r2SCAN+rVV10 gives ordered Ba0.8Sr0.2Cl2 (I4/m) a 5p orbital population per Ba atom (occupied states) of 6.0, a barycentre of the filled part of the Ba 5p band referenced to the valence band edge E_v of -10.23 eV, a 3p orbital population per Cl atom (occupied states) of 5.8 and a barycentre of the filled part of the Cl 3p band referenced to the valence band edge E_v of -0.99 eV.

DFT-r2SCAN gives Ca2Mn2Ni15 (R-3m) a 3d orbital population per Mn atom (occupied states) of 5.6, a manganese 3d band centre (filled states only, Fermi level at zero) of -2.91 eV, a 3d orbital population per Ni atom (occupied states) of 8.9 and a nickel 3d band centre (filled states only, Fermi level at zero) of -2.07 eV.

DFT-r2SCAN gives Sc3S (Cmcm) a 3d orbital population per Sc atom (occupied states) of 2.0, a scandium 3d band centre (filled states only, Fermi level at zero) of -1.33 eV, a 3p orbital population per S atom (occupied states) of 4.7 and a sulfur 3p band centre (filled states only, Fermi level at zero) of -5.53 eV.

DFT-r2SCAN gives Tb5Au2Bi (I4/mcm) a 6p orbital population per Bi atom (occupied states) of 3.8 and a bismuth 6p band centre (filled states only, Fermi level at zero) of -2.91 eV.

DFT-r2SCAN gives Sr2Gd2Ge2O (I4/mmm) a 4p orbital population per Ge atom (occupied states) of 3.8, a germanium 4p band centre (filled states only, Fermi level at zero) of -1.42 eV, a 2p orbital population per O atom (occupied states) of 4.9 and an oxygen 2p band centre (filled states only, Fermi level at zero) of -5.47 eV.

r2SCAN+U+rVV10 gives CrV16O41 (Pmm2) a 3d orbital population per Cr atom (occupied states) of 3.9, a barycentre of the filled part of the Cr 3d band referenced to the valence band edge E_v of -5.02 eV, a 3d orbital population per V atom (occupied states) of 2.9, a barycentre of the filled part of the V 3d band referenced to the valence band edge E_v of -5.00 eV, a 2p orbital population per O atom (occupied states) of 4.7 and a barycentre of the filled part of the O 2p band referenced to the valence band edge E_v of -4.33 eV.

DFT-r2SCAN predicts that double perovskite Ca2InSbO6 has a 5s orbital population per In atom (occupied states) of 0.6, a barycentre of the filled part of the In 5s band referenced to the valence band edge E_v of -5.17 eV, a 5p orbital population per In atom (occupied states) of 0.7, a barycentre of the filled part of the In 5p band referenced to the valence band edge E_v of -2.97 eV, a 5s orbital population per Sb atom (occupied states) of 0.7 and a barycentre of the filled part of the Sb 5s band referenced to the valence band edge E_v of -7.28 eV.

DFT-r2SCAN gives ScAlCO (R-3m) a 3d orbital population per Sc atom (occupied states) of 1.4, a barycentre of the filled part of the Sc 3d band referenced to the valence band edge E_v of -4.57 eV, a 3p orbital population per Al atom (occupied states) of 1.4, a barycentre of the filled part of the Al 3p band referenced to the valence band edge E_v of -5.92 eV, a 2p orbital population per C atom (occupied states) of 3.8 and a barycentre of the filled part of the C 2p band referenced to the valence band edge E_v of -2.59 eV.

DFT-r2SCAN gives Zr4W2Ga3C3 (C2/c) a 4d orbital population per Zr atom (occupied states) of 3.0, a zirconium 4d band centre (filled states only, Fermi level at zero) of -3.16 eV, a 5d orbital population per W atom (occupied states) of 4.8, a tungsten 5d band centre (filled states only, Fermi level at zero) of -3.50 eV, a 4s orbital population per Ga atom (occupied states) of 1.1 and a gallium 4s band centre (filled states only, Fermi level at zero) of -6.71 eV.

r2SCAN+U predicts that GdCu(SeO3)2Cl (P-1) has a 4p orbital population per Se atom (occupied states) of 2.1, a barycentre of the filled part of the Se 4p band referenced to the valence band edge E_v of -4.78 eV, a 3p orbital population per Cl atom (occupied states) of 5.5, a barycentre of the filled part of the Cl 3p band referenced to the valence band edge E_v of -1.68 eV, a 2p orbital population per O atom (occupied states) of 4.9 and a barycentre of the filled part of the O 2p band referenced to the valence band edge E_v of -2.74 eV.

DFT-r2SCAN gives Ca3C3Cl2 (Cmcm) a 2p orbital population per C atom (occupied states) of 3.6, a 3p orbital population per Cl atom (occupied states) of 5.8 and a barycentre of the filled part of the Cl 3p band referenced to the valence band edge E_v of -4.92 eV.

r2SCAN+rVV10 gives C8H20AlNO (P-1) a 2p orbital population per C atom (occupied states) of 3.2, a barycentre of the filled part of the C 2p band referenced to the valence band edge E_v of -4.14 eV, a 2p orbital population per O atom (occupied states) of 4.7 and a barycentre of the filled part of the O 2p band referenced to the valence band edge E_v of -4.41 eV.

r2SCAN+rVV10 gives Hg9O2F14 (P-3) a 5d orbital population per Hg atom (occupied states) of 9.9, a barycentre of the filled part of the Hg 5d band referenced to the valence band edge E_v of -4.09 eV, a 2p orbital population per O atom (occupied states) of 5.1, a barycentre of the filled part of the O 2p band referenced to the valence band edge E_v of -2.67 eV, a 2p orbital population per F atom (occupied states) of 5.7 and a barycentre of the filled part of the F 2p band referenced to the valence band edge E_v of -2.83 eV.

DFT-r2SCAN predicts that ordered ScRh2Ge0.5Si0.5 (Amm2) has a 4p orbital population per Ge atom (occupied states) of 2.8, a germanium 4p band centre (filled states only, Fermi level at zero) of -4.09 eV, a 3p orbital population per Si atom (occupied states) of 2.7 and a silicon 3p band centre (filled states only, Fermi level at zero) of -4.21 eV.

r2SCAN+rVV10 predicts that Rb2YCl5 (Pnma) has a 4p orbital population per Rb atom (occupied states) of 6.0, a barycentre of the filled part of the Rb 4p band referenced to the valence band edge E_v of -8.21 eV, a 4d orbital population per Y atom (occupied states) of 1.6, a 3p orbital population per Cl atom (occupied states) of 5.6 and a barycentre of the filled part of the Cl 3p band referenced to the valence band edge E_v of -1.11 eV.

DFT-r2SCAN predicts that Zr6Ru5Pt (Immm) has a 4d orbital population per Zr atom (occupied states) of 2.9, a zirconium 4d band centre (filled states only, Fermi level at zero) of -3.13 eV, a 4d orbital population per Ru atom (occupied states) of 7.4, a ruthenium 4d band centre (filled states only, Fermi level at zero) of -2.92 eV, a 5d orbital population per Pt atom (occupied states) of 8.9 and a platinum 5d band centre (filled states only, Fermi level at zero) of -4.53 eV.

DFT-r2SCAN predicts that Co2Ge (P4/nmm) has a 3d orbital population per Co atom (occupied states) of 7.9, a cobalt 3d band centre (filled states only, Fermi level at zero) of -2.40 eV, a 4s orbital population per Ge atom (occupied states) of 1.5, a germanium 4s band centre (filled states only, Fermi level at zero) of -9.72 eV, a 4p orbital population per Ge atom (occupied states) of 3.1 and a germanium 4p band centre (filled states only, Fermi level at zero) of -4.36 eV.

r2SCAN+rVV10 predicts that K2Cu2PuSe4 (C2/m) has a 3p orbital population per K atom (occupied states) of 6.0, a barycentre of the filled part of the K 3p band referenced to the valence band edge E_v of -14.23 eV, a 3d orbital population per Cu atom (occupied states) of 9.7, a barycentre of the filled part of the Cu 3d band referenced to the valence band edge E_v of -2.07 eV, a 6d orbital population per Pu atom (occupied states) of 2.4 and a 5f orbital population per Pu atom (occupied states) of 5.2.

r2SCAN+rVV10 gives C9H8N3O5SV (P2_1/m) a 2p orbital population per N atom (occupied states) of 3.3, a barycentre of the filled part of the N 2p band referenced to the valence band edge E_v of -5.36 eV, a 1s orbital population per H atom (occupied states) of 0.5, a barycentre of the filled part of the H 1s band referenced to the valence band edge E_v of -6.86 eV, a 3p orbital population per S atom (occupied states) of 3.7 and a barycentre of the filled part of the S 3p band referenced to the valence band edge E_v of -4.25 eV.

r2SCAN+U gives Ba2ScWO6 (C2/m) a 2p orbital population per O atom (occupied states) of 5.0 and a barycentre of the filled part of the O 2p band referenced to the valence band edge E_v of -4.24 eV.

r2SCAN+rVV10 predicts that AgAuSbTe3 (P2_1/m) has a 4d orbital population per Ag atom (occupied states) of 9.8, a silver 4d band centre (filled states only, Fermi level at zero) of -4.49 eV, a 5d orbital population per Au atom (occupied states) of 9.6, a gold 5d band centre (filled states only, Fermi level at zero) of -4.60 eV, a 5s orbital population per Sb atom (occupied states) of 1.9 and an antimony 5s band centre (filled states only, Fermi level at zero) of -9.01 eV.

DFT-r2SCAN predicts that NaSrNb2O6F (I-4m2) has a 4d orbital population per Nb atom (occupied states) of 2.5, a barycentre of the filled part of the Nb 4d band referenced to the valence band edge E_v of -3.79 eV, a 2p orbital population per O atom (occupied states) of 4.9, a barycentre of the filled part of the O 2p band referenced to the valence band edge E_v of -2.39 eV, a 2p orbital population per F atom (occupied states) of 5.7 and a barycentre of the filled part of the F 2p band referenced to the valence band edge E_v of -4.14 eV.

r2SCAN+rVV10 predicts that Na3Ca2PaTe6 (C2/m) has a 6d orbital population per Pa atom (occupied states) of 2.8, a 5f orbital population per Pa atom (occupied states) of 1.7, a barycentre of the filled part of the Pa 5f band referenced to the valence band edge E_v of -0.62 eV, a 5s orbital population per Te atom (occupied states) of 1.8, a barycentre of the filled part of the Te 5s band referenced to the valence band edge E_v of -9.70 eV and a 5p orbital population per Te atom (occupied states) of 4.9.

r2SCAN+U+rVV10 gives KMnCrCl6 (P-31c) a 3p orbital population per Cl atom (occupied states) of 5.6 and a barycentre of the filled part of the Cl 3p band referenced to the valence band edge E_v of -2.39 eV.